Within r²SCAN, rhombohedral Sc₃Hf₅N₈ (R3̄m, rhombohedral) is found to have a heat of formation of -2.1 eV/atom.